Sn2ScTaO6 (P4/mmm) | PBEsol | calculated band gap: 1.52 eV
trigonal ordered WSe0.5Te1.5 (No. 156), under 4.5 GPa | PET-OMAD-S+D3(BJ) (machine-learned potential) | volume: 20.8 Å³ per atom